{"compound": "SrSn3", "space_group": "Pm-3m, no. 221", "method": "PBEsol", "calculated band gap [eV]": 0.00}
{"compound": "Ga2AlBSb4", "space_group": "Cm", "method": "MACE-MPA-0 (machine-learned potential)", "volume [Å³ per atom]": 26.8}
{"compound": "YSc2N3", "space_group": "C2/m, no. 12", "system": "biaxial ε_∥ = +0.5%, (001) plane", "method": "r2SCAN", "energy relative to the unstrained cell [meV/atom]": 0.869, "mean in-plane stress, positive in tension [GPa]": 2.203}
{"compound": "Cs3HoBr6", "space_group": "Fm-3m, no. 225", "method": "PBEsol", "largest spin moment on one atom [μB]": 3.759}
{"compound": "Li2Pt", "space_group": "P6/mmm, no. 191", "method": "PET-MAD-S 1.6 (machine-learned potential)", "lowest optical phonon at the zone centre (negative if imaginary) [cm⁻¹]": -78.37}
{"compound": "KNaZn2F6", "space_group": "Fm-3m, no. 225", "system": "[001] axis strained uniaxially by -3%", "method": "PW91", "volume [Å³ per atom]": 13.3}
{"compound": "Ba2LaTaO6", "space_group": "R-3, no. 148", "system": "[0001] axis strained uniaxially by -0.75%", "method": "PBE", "mean transverse strain [%]": 0.213}
{"compound": "MnAl4", "space_group": "Im-3m, no. 229", "system": "with the lattice vectors of MnGa4", "method": "PBE", "largest spin moment on one atom [μB]": 0.984}